DFT results

Compound & Space group & System & Method & Remark & Result \\
\hline
α-cristobalite SiO$_{2}$(101) surface with 4.9 single silanol groups per nm² & - & band of the skeletal bend at CH bonded to two C (mixed with the C-C stretch of CH bonded to two C; skeletal bend at C bonded to two C and Si; the higher in wavenumber of 2 such; one mode per cell) at the reacting site after the step O-H* + SiPh(OMe)3 → O-SiPh(OMe)2* + MeOH, simulation cell of 1.6 nm² & DFT-PBEsol & such values missed their lab check in r2SCAN+rVV10; the product may have lower forms & harmonic wavenumber 989 cm-1 \\
Al(acac) adsorbed on Al/Ir-terminated IrAl(110) & - & acac: acetylacetonate & optB88-vdW//rev-vdW-DF2 & the same calculation in rev-vdW-DF2 missed its lab check & formation energy (against Al(s), CH4(g), H2O(g) and H2(g)) 1.29 eV \\
amorphous CaMgSi2O6 & - & reaction Mg-O + H2O → Mg-OH + H-O of one molecule with one Mg-O bond, at one 2.1 Å bond picked for a low transition state, with the attacked Mg bonded to 4 O, and the leaving O to 1 Si, 1 Mg and 2 Ca at angles of 92°, 97° and 110° to the bond, before the molecule comes & r2SCAN+rVV10 & a learned potential made the glass & Bader charge of the attacked Mg 1.69 e; Bader charge of the leaving O -1.61 e \\
decomposition of surface-bound SiClF$_{3}$ to SiClF$_{2}$* and F* on Ru/Si-terminated CsCl-type RuSi (110) & - & - & rev-vdW-DF2 & this method missed its lab check; the saddle is mainly another motion than the bond's breaking & activation barrier from the adsorbed reactant 0.84 eV; energy of the transition state relative to the gas-phase reactant 0.57 eV \\
clean Si(001)-2×1, with one Sn atom in the nearest like top site that isn't bonded to the site & - & reaction PH3(g) → PH2* + H* (dissociative adsorption) at the two atoms of one dimer (bare Si and bare Si), 2.36 nm² cell & rev-vdW-DF2//r2SCAN+rVV10 & r2SCAN+rVV10 missed its lab check on barriers & transition-state energy (relative to the separated reactants) -0.39 eV; reverse barrier 1.70 eV \\
InGaZnO$_{4}$ quenched into the amorphous state at 3 K ps⁻¹ & - & O atom (neighbours Ga at 1.87 Å (which has 4 O), Zn at 2.12 Å (5 O), In at 2.19 Å (5 O), In at 2.33 Å (5 O); 2.49 Å from the defect) at interstitial H (charge -1; as H on metal; nearest metals In at 1.9 Å, In at 2.0 Å, Ga at 2.7 Å, Ga at 2.8 Å and Zn at 3.0 Å) & HSE06 ΔSCF on r2SCAN geometries & not checked against measurements; a learned potential made the glass; usually not the lowest form at this charge; without the cell's charged background, about 0.2 eV higher per unit of positive charge & core-level O 1s binding-energy shift (relative to its element's mean in the defect-free film) -0.19 eV \\
surface reaction Al(CH$_{3}$)$_{3}$(ads) + TaBr$_{5}$(ads) → Al(CH$_{3}$)$_{3}$Br(ads) + TaBr$_{4}$(ads) on Al-terminated Al$_{3}$Ta(110) & - & - & rev-vdW-DF2 & this method missed its lab check; close to its periodic image, so may depend on the cell's size; only an estimate, as no saddle converged; further bonds break past the saddle & activation barrier from the separately adsorbed reactants 0.57 eV \\
gaseous GeI4 & - & name: germanium tetraiodide & ωB97X-D3(BJ) & - & Ge-I distance (center to ligand) 2.467 Å; smallest I-Ge-I angle 109 degrees; largest I-Ge-I angle 110 degrees \\
a-In-Ga-O (cation ratio In:Ga = 2:1) & - & In atom (bonded to 5 O; 2.66 Å from the defect) at an O vacancy holding one H (charge +1; as H on metal; the missing O was bonded to 1 In and 2 Ga; nearest metals Ga at 2.1 Å, Ga at 2.5 Å, In at 3.1 Å, Ga at 3.2 Å and Ga at 3.6 Å) & DFT-r2SCAN & such values missed their lab check, which had only other elements; a learned potential made the glass & quadrupole coupling C_Q of ¹¹⁵In 192 MHz; field-gradient asymmetry η 0.73 \\
surface reaction CH$_{3}$C(C)C(CH$_{2}$)CH$_{2}$(ads) + O(ads) → CH$_{3}$C(C)C(CH)CH$_{2}$(ads) + OH(ads) on Ru(10$\bar{1}$5) & - & - & RPBE//rev-vdW-DF2 & not checked against measurements & reaction energy (each species adsorbed separately) 0.67 eV \\
Cl-terminated Ge(001)-(2×1) & - & reaction GeH4(g) + Cl* → H* + GeH3Cl(g) (exchange with a surface group; the two bonds swap partners) at a surface Sn atom next to Ge, surface supercell of 2.56 nm² & rev-vdW-DF2//r2SCAN+rVV10 & not checked against measurements & adsorption energy before reaction (negative if bound) -0.13 eV; reaction energy (from the separated reactants to the separated products) 0.20 eV; reaction energy (from the separated reactants to the adsorbed products, before desorption) 0.07 eV; desorption energy of the gaseous product 0.12 eV \\
amorphous In-Ga-Zn oxide (In:Ga:Zn = 10:1:1) & - & O atom (bonded to 4 In; 3.25 Å from the defect) at interstitial H (charge +1; as a hydroxyl; nearest metals In at 2.6 Å, In at 2.6 Å, In at 3.0 Å, In at 3.1 Å and In at 3.2 Å) & HSE06 on r2SCAN geometries & such values missed their lab check; a learned potential made the glass; includes a lasting rearrangement of the glass & quadrupole coupling C_Q of ¹⁷O 3.69 MHz \\
Cr on W's site in free-standing monolayer 2H-WSe2 & - & - & DFT-HSE06 & a hybrid suits the metal reservoir poorly; not checked against measurements & formation energy when neutral (from bcc Cr and bcc W) 1.17 eV \\
Al(111) whose terrace holds 0.9 H atoms per nm² & - & etch step *AlH + *H → AlH2(g) (the Al is an adatom, and takes H from the terrace), cell area 1.10 nm² & transition-state theory on RPBE//r2SCAN+rVV10 & not checked against measurements; the products lie above the transition state; the saddle may be that of another motion & log10 of the rate constant of crossing the barrier in s⁻¹ (from the start of the path, 25 °C) 11.8 \\
AlN & F$\bar{4}$3m & He interstitial at the (111) intrinsic stacking fault, 0 charge state, referenced to its preferred site in the bulk & PBEsol on rescaled r2SCAN geometries (VASP) & not checked against measurements & site energy (1.4 Å from the fault's middle towards the anion face, beside 3 Al and 3 N) -0.321 eV \\
ferroelectric orthorhombic ZrO$_{2}$ & - & Rh dopant on a Zr site (RhZr) & r2SCAN with HSE06 band edges & such peaks were too low in GaN & emission peak if radiative (electron capture at charge 0) 2.56 eV \\